First-principles data

Task: estimate the DFT-PBE result for MnNi$_2$Ge$_2$ in Cmcm, no. 63.
Answer: atomic volume 14 Å^3/atom

Q: What does DFT-PBEsol give for Ti$_2$NbTa$_2$C$_5$ in R3m, no. 160?
A: The atomic volume is 11 Å^3/atom.

Task: estimate the PBE+D3(BJ) result for Sn4S5Se3 in Pm (Pm order with 54% unlike pairs).
Answer: atomic volume 24 Å^3/atom

Task: estimate the DFT-PBE result for SnGeSb$_4$Te$_8$ in C2/m, no. 12 (-2.4% biaxial strain in the (100) plane).
Answer: atomic volume 30 Å^3/atom

Q: What does PET-OMat-S (machine-learned potential) give for AuSbSn$_2$ in P$\bar{3}$m1, no. 164?
A: The atomic volume is 28 Å^3/atom.

Task: estimate the PET-OMat-S (machine-learned potential) result for Ir3Ni5 in Cmm2.
Answer: atomic volume 12 Å^3/atom

Q: What does DFT-PBEsol give for InAlPAs in R3m, no. 160 (+1% biaxial strain in the (0001) plane)?
A: The atomic volume is 24 Å^3/atom.

Task: estimate the DFT-PBE result for MnFePd$_3$Ni$_3$ in Amm2, no. 38 (+1.5% uniaxial strain along [010]).
Answer: atomic volume 13 Å^3/atom

Task: estimate the DFT-PBEsol result for NaNbN$_2$ in R$\bar{3}$m, no. 166.
Answer: atomic volume 12 Å^3/atom

Q: What does PET-OMat-S (machine-learned potential) give for Mn$_3$FeSi$_4$ in R3, no. 146?
A: The atomic volume is 11 Å^3/atom.

Q: What does DFT-PBEsol give for Cu$_2$Ga$_2$S$_3$Se in Pc, no. 7?
A: The atomic volume is 19 Å^3/atom.

Task: estimate the DFT-PBE result for PbSn$_4$S$_5$ in I4/mmm, no. 139.
Answer: atomic volume 26 Å^3/atom